First-principles data

(13-41) PtBrCl surface in R-3m
functional: r2SCAN+rVV10
surface energy γ: 0.18 J m-2

Th2Tl in I4/mcm, (111) surface
functional: r2SCAN
surface energy γ: 1.12 J m-2

(20-21) Cu2OsHf3 surface in P-3m1
functional: PBEsol
surface energy γ: 2.21 J m-2

(010) AlZn3Zr2 surface in Pmm2
functional: r2SCAN
surface energy γ: 1.85 J m-2

Ca2Pd2Ag in Immm, (001) surface
functional: r2SCAN
surface energy γ: 0.90 J m-2

(0001) AgNa2P surface in P63/mmc
functional: r2SCAN
surface energy γ: 0.29 J m-2

(102) PrAsTe surface in Pnma
functional: r2SCAN
surface energy γ: 0.72 J m-2

(100) spinel CdY2Se4 surface
functional: r2SCAN+rVV10
remark: may be polar
surface energy γ: 0.77 J m-2

(110) Ag26SrF27 surface in Fm-3m
functional: r2SCAN
surface energy γ: 0.46 J m-2

(111) PbSrO3 surface in P-1
functional: r2SCAN
surface energy γ: 0.71 J m-2

(21-31) Mo6PbS8 surface in R-3
functional: r2SCAN
surface energy γ: 0.53 J m-2

(10-11) AlCaGe2 surface in P-3m1
functional: r2SCAN
surface energy γ: 0.75 J m-2

W3Ru5B2 in P4/mbm, (110) surface
functional: r2SCAN+rVV10
surface energy γ: 3.06 J m-2

(10-17) HfMgO3 surface in R-3
functional: r2SCAN
surface energy γ: 1.15 J m-2

CaMg24Zn3Ni4O32 in I4/mmm, (001) surface
functional: r2SCAN+U
surface energy γ: 0.91 J m-2

(011) Sc3PN surface in Pnma
functional: r2SCAN
surface energy γ: 1.58 J m-2